amorphous HfO2 with 6.7 OH per nm², (cyclopentadienyl)tris(dimethylamido)hafnium adsorbed on a full inhibitor layer of butyl(dimethylamino)dimethylsilane (bound by SiMe2(nBu)(NMe2) + H* → SiC6H15* + C2H7N; 2.5 per nm²), less one molecule per cell,, 1.19 nm² cell / rev-vdW-DF2//r2SCAN+rVV10 (remark: not checked against measurements; one patch of a glass that a learned potential made) / molecular adsorption energy (negative if bound) -0.85 eV
bare W(110), reaction HfI4 → HfI3* + I* at a full inhibitor layer of aniline (bound by aniline → C6H6N* + ½ H2; 2.0 per nm²), less one molecule per cell,, 1.48 nm² cell / r2SCAN+rVV10 (remark: not checked against measurements) / reaction energy (from the separated reactants to the adsorbed products) -4.82 eV
freestanding monolayer 2H-MoSe₂ with NH at the Se site / r2SCAN+rVV10 / most stable charge with Fermi level in mid gap 0.00 e
P21/c monoclinic phase of HfO₂ with Sc dopants at 6.25% of cation sites and charge-neutralizing O vacancies at 1.56% of sites, clamped to the polar phase's (111) plane at 0% biaxial strain, in its own lowest orientation, one quasi-random Hf30Sc2O63 cell / r2SCAN+rVV10 (remark: not checked against measurements; the monoclinic phase is strongly distorted) / mean static permittivity (at fixed strain) 24.1 / static permittivity normal to the film (at fixed strain, with its long axis at about 55° to the film's normal, its twofold axis at about 55° to the film's normal and the normal within its acute angle) 20.9 / mean optical permittivity 4.53 / lowest principal static permittivity (at fixed strain) 15.4 / middle principal static permittivity (at fixed strain) 21.9 / highest principal static permittivity (at fixed strain) 35.1
amorphous Si3N4 with 4.3 NH2 and 4.3 NH per nm², reaction N-H* + HfCp(NMe2)3 → N-Hf(C5H5)(NMe2)2* + HNMe2 (HfCp(NMe2)3 = (cyclopentadienyl)tris(dimethylamido)hafnium) at a full inhibitor layer of 2,2,6,6-tetramethyl-3,5-heptanedione (enol) (bound by Hthd + NH2* → C11H19O2* + NH3; 1.7 per nm²), 1.16 nm² cell / rev-vdW-DF2//r2SCAN+rVV10 (remark: not checked against measurements; from a constrained structure, not a true saddle; its edge-sharing tetrahedra may be unusually reactive; one patch of a glass that a learned potential made; the slab has a lower form) / transition-state energy (relative to the separated reactants) 6.86 eV / activation barrier (from the adsorbed state) 7.53 eV / shift of the transition-state energy by the inhibitor (inhibited less uninhibited surface, each at its best site) 7.16 eV
L12 Ag₃Mg, (111) top surface, current in that plane and perpendicular to [10-1], single crystal with fully diffuse surfaces / r2SCAN + a Boltzmann size-effect model (remark: not checked against measurements; its bulk resistivity comes from a calculation that missed its lab check) / thin-film resistivity at 295 K (5 nm thick) 10.5 μΩ cm / thin-film resistivity at 295 K (10 nm thick) 6.94 μΩ cm / thin-film resistivity at 295 K (20 nm thick) 5.01 μΩ cm
aqueous Si-OH at a corner of the cage Si4O6, whose other corners bear H, before any attack on the bond shown by the dash / B3LYP-D4/C-PCM / Si-O distance (bond to the leaving group) 1.600 Å
amorphous SiC:H with a hydrogen content of 42 at.% (simulation cell Si₄₀C₄₄H₆₀), one NO molecule, at one cell's lowest site, centred 2.18 Å from the nearest atom of the undisturbed glass, closest contact O to H 1.96 Å, at rest / r2SCAN+rVV10 (remark: the glass is a bond-switching model; the search can miss sites where the gas takes an electron or reacts) / Bader charge of the molecule -0.14 e / share of the free molecule's spin that stays on it 0.96 / bond length in the molecule 1.174 Å / largest displacement of an atom of the glass 0.16 Å / strain energy of the glass 0.07 eV
non-crystalline Si₂N₂O with functional groups at areal densities of 1.7 nm⁻² (NH₂), 3.4 nm⁻² (OH) and 3.4 nm⁻² (NH), etch step (*NH)2(*O)Si(OH) + H2O(g) → (*NH)(*O)Si(OH)2 + *NH2 (H2O breaking the Si-N back bond), at the Si that starts bonded to O at 1.62, O at 1.66, N at 1.70 and N at 1.73 Å, whose 1.73 Å bond breaks, 1.18 nm² cell / r2SCAN+rVV10 (remark: its edge-sharing tetrahedra may be unusually reactive; one patch of a glass that a learned potential made; one site of one small amorphous model; the surface is metastable, as it has a lower form) / change in the cell's outward dipole (with the products adsorbed, from the surface before the step) -0.05 e Å
substrate-free Hf₀.₅Zr₀.₅O₂ film 2 cation layers thick, cut parallel to the (110) plane of the tetragonal P42/nmc crystal, indexed on a 3.6 × 3.6 × 5.2 Å cell, Hf and Zr in alternate planes, bare, held to its symmetry / one-shot HSE06 on r2SCAN+rVV10 orbitals and geometries (remark: this method missed its lab check; keeps its phase only while its symmetry is held; the k-mesh can miss a band edge) / ionisation energy (from the bulk band edge, mean of both faces) 9.45 eV
gaseous MoHF4, name: tetrafluorohydridomolybdenum / binary-encounter-Bethe (BEB) theory on Hartree-Fock orbitals with an ωB97M-V threshold (remark: not checked against measurements; Hartree-Fock's electronic state may differ from DFT's) / peak total electron-impact ionization cross section 7.58 Å² / electron energy at the peak of the ionization cross section 119 eV
initial complex formed between ZrF₄ and HCOOH in the gas phase before protolytic cleavage to Zr(HCOO)F₃ and HF, singlet / ωB97X-D3(BJ) / Zr-F distance (bond that the reaction breaks) 1.98 Å / Zr-F Mayer bond order (bond that the reaction breaks) 0.67 / H-O distance (bond that the reaction breaks) 1.00 Å / H-O Mayer bond order (bond that the reaction breaks) 0.88 / Zr-O distance (bond that the reaction forms) 2.32 Å / Zr-O Mayer bond order (bond that the reaction forms) 0.28
4H-SiC (P63mc) with Ga on 2.78% of the Si sites (1.3×10²¹ cm⁻³), periodic array of neutral dopants, site beside 4 C (hexagonal), at the undoped r2SCAN lattice, site symmetry 3m, no spin-orbit coupling / HSE06 on r2SCAN geometries (remark: not checked against measurements; another form is close in energy, and other methods may prefer it) / shift on doping of the lowest level into which the conduction band edge splits 0.068 eV / spectral weight of the lowest level into which the conduction band edge splits 85 % / shift on doping of the second-lowest level into which the conduction band edge splits 0.258 eV / spectral weight of the second-lowest level into which the conduction band edge splits 14 %
an O vacancy in amorphous In-Ga oxide (In:Ga = 1:5), mean over O sites bonded to 4 Ga / r2SCAN (remark: a learned potential made the glass; not checked against measurements) / energy relative to the average O site (charge +2) -0.26 eV
TaN (P-6m2), interstitial Mo / RPBE on r2SCAN geometries (remark: not checked against measurements; a lower, disordered structure isn't counted) / solution energy (against bulk Mo) 12.63 eV
the reaction Al(N(CH3)2)I* → Al(N(CH3)2)* + I* on Al-terminated θ-CuAl2(001) / harmonic transition-state theory on rev-vdW-DF2 (remark: this method missed its lab check on barriers; the surface itself rearranges) / log10 of the forward rate constant in s⁻¹ (200 °C) 6.5 / log10 of the forward rate constant in s⁻¹ (300 °C) 7.6 / log10 of the forward rate constant in s⁻¹ (400 °C) 8.3 / log10 of the backward rate constant in s⁻¹ (300 °C, per site at unit coverages) 10.6
elementary step SiH₃I* → SiH₂I* + H* on the Ru/Si-terminated (110) surface of RuSi in the CsCl structure type / rev-vdW-DF2 (remark: it probably has a faster way to split) / Si-H distance in the transition state (breaking bond) 3.25 Å / magnitude of the transition state's imaginary frequency (rigid slab) 483 cm-1 / net Bader charge on the adsorbate in the transition state -0.07 e / zero-point correction to the forward barrier -0.06 eV
bare TiN(100) surface, reaction Ru(EtCp)2 → C14H17Ru* + H* (by C-H scission, on the surface's metal atoms; Ru(EtCp)2 = bis(ethylcyclopentadienyl)ruthenium) at a full inhibitor layer of pivalic acid (bound by tBuCOOH → C5H9O2* + ½ H2; 3.9 per nm²), 1.78 nm² cell, gas at 10 Pa / transition-state theory on r2SCAN+rVV10 (remark: not checked against measurements; from a constrained structure, not a true saddle; its electronic state is in doubt; the final products' energy is unknown; the reference layer relaxed to a lower form; with estimated vibrations) / log10 of the net rate per site in s⁻¹, ignoring competing reactions (150 °C) -30.0 / log10 of the net rate per site in s⁻¹, ignoring competing reactions (250 °C) -24.4 / log10 of the net rate per site in s⁻¹, ignoring competing reactions (350 °C) -20.6
in-layer Si interstitial in free-standing MoSi₂N₄ monolayer / HSE06 (remark: the same atoms are lower as another defect; not checked against measurements) / formation energy when neutral (from diamond-structure Si) 7.53 eV
stacking fault on (1 1 0) with displacement vector 1/4[1 -1 1] in C11b MoSi2 / r2SCAN (remark: not checked against measurements) / stacking fault energy 0.326 J/m²
Mo (Im3̄m), N interstitial defect, most stable site, N next to 6 Mo, N taken from NH3 with release of H2 / RPBE on rescaled r2SCAN geometries (remark: the same calculation in r2SCAN missed its lab check on heats of solution) / solution energy (without zero-point energy) 1.77 eV / solution energy (with zero-point energy from r2SCAN) 1.36 eV
second intermediate in the aqueous cleavage of the Si-Si bond of Si(OH)3-SiH3 (a cluster model of silicon) by OH⁻, 6 further explicit waters, etchant at 1 mol/L, associative path; at this point: with the bond broken and a new group on the center / B3LYP-D4/C-PCM / Si-Si distance (bond to the leaving group) 4.438 Å
adsorbed SiH₃Cl on clean NiAl(110), coverage 1.08 per nm², intact / r2SCAN+rVV10 (remark: partly dissociated, with a bond stretched by over 18%; at best metastable, as a reacted form is lower in r2SCAN+rVV10) / net Bader charge on the adsorbate -0.28 e / work function change on adsorption -0.04 eV
F₂ on an amorphous SiO₂ film surface with [OH] = 4.1 nm⁻², coverage 0.69 per nm², intact / rev-vdW-DF2//r2SCAN+rVV10 (remark: the same calculation in r2SCAN+rVV10 missed its lab check; one small patch, and a learned potential made the glass; the surface is metastable, as it has a lower form; at best metastable, as a reacted form is lower in r2SCAN+rVV10) / adsorption energy (negative if bound) -0.38 eV
amorphous Si₄₄N₆₂H₂₆ (a model of SiN:H at 20 at.% H concentration), one triplet O2 molecule, at one cell's lowest site, centred 2.13 Å from the nearest atom of the undisturbed glass, closest contact O to H 2.15 Å / r2SCAN+rVV10 (remark: not checked against measurements; the glass is a bond-switching model; the search can miss sites where the gas takes an electron or reacts) / solution energy (from the free gas, negative if bound) 0.15 eV / zero-point correction to the solution energy 0.04 eV
amorphous InGaZnO₄ cooled from the melt at 270 K/ps, O atom (neighbours Zn at 2.00 Å (which has 4 O), In at 2.04 Å (5 O), Ga at 2.04 Å (5 O), In at 2.33 Å (5 O); 2.92 Å from the defect) at an O vacancy (charge 0; the missing O was bonded to 2 In and 2 Zn; nearest metals Zn at 1.7 Å, In at 1.9 Å, In at 2.1 Å, Zn at 2.6 Å and Zn at 3.2 Å) / LAK ΔSCF on r2SCAN geometries (remark: not checked against measurements; a learned potential made the glass) / core-level O 1s binding-energy shift (relative to its element's mean in the defect-free film) -0.43 eV
CH₂NH(ads) → CHNH(ads) + H(ads) on Si-terminated TaSi₂(101̄2) / harmonic transition-state theory on optB88-vdW//rev-vdW-DF2 (remark: the same calculation in rev-vdW-DF2 missed its lab check on barriers) / log10 of the backward rate constant in s⁻¹ (300 °C, per site at unit coverages) 6.6 / log10 of the reaction probability per collision from the gas (300 °C) 0.0
gas-phase dissociation CF3CH2OCF2CHF2⁺ → CHF2CF2O⁺ (rearranged) + CF3CH2, parent molecule: 1,1,2,2-tetrafluoroethyl 2,2,2-trifluoroethyl ether / ωB97M-V//ωB97X-D3(BJ) (remark: not checked against measurements) / dissociation energy at 0 K 0.22 eV
oxygen-assisted abstraction Rh(CH₂CHCH₂)₃* + O* → Rh(CH₂CHCH₂)₂* + CH₂CHCH₂O* on Rh(111) precovered with 5.1 O per nm², 1.57 nm² cell / harmonic transition-state theory on r2SCAN+rVV10//rev-vdW-DF2 (remark: the same calculation in rev-vdW-DF2 missed its lab check on clean surfaces' barriers; the barrier may be too high, as the path starts above the reactants' lowest state; the barrier may be too low, as DFT didn't follow the whole path; DFT didn't follow the whole path; the slab's lower magnetic state isn't used; may be too fast, as any rise to the separated fragments isn't counted) / log10 of the forward rate constant in s⁻¹ (200 °C, per site at unit coverages) -11.1 / log10 of the forward rate constant in s⁻¹ (300 °C, per site at unit coverages) -7.0 / log10 of the forward rate constant in s⁻¹ (400 °C, per site at unit coverages) -4.1
cyclo[C(CH2)CCCHCH] adsorbed on Sc/Si-terminated ScSi(010) (axes c < a < b) / optB88-vdW//rev-vdW-DF2 (remark: the same calculation in rev-vdW-DF2 missed its lab check) / formation energy (against CH4(g) and H2(g)) 6.08 eV
subsurface S_i in Al(111), 2.0 S atoms/nm², most stable site up to 2.15 Å deep / RPBE on rescaled rev-vdW-DF2 geometries (remark: the same calculation in rev-vdW-DF2 missed its lab check on pure metals; a host atom moved far off its site) / absorption energy (S taken from gaseous H2S minus H2, negative if exothermic) 0.91 eV / energy relative to S on the surface 2.36 eV
TiO₂:Mg (rutile, 1 Mg_Ti + 1 V_O in 8 f.u.), lowest arrangement found, (101) film clamped to the lattice of IrO2, space group P1, the ideal rutile cell's axes / LDA (remark: the same calculation in r2SCAN+rVV10 missed its lab check; for one orientation of the dopants; the cell is polar, so this may be a frozen ferroelectric's response; r2SCAN+rVV10 missed a lab check of how strain shifts anatase's soft mode; undoped rutile TiO2 comes out much too soft) / soft-mode frequency along a 92 cm-1 / soft-mode frequency along b 124 cm-1 / soft-mode frequency along c 131 cm-1 / soft-mode share of the ionic permittivity along a 0.14 / soft-mode share of the ionic permittivity along b 0.14 / soft-mode share of the ionic permittivity along c 0.50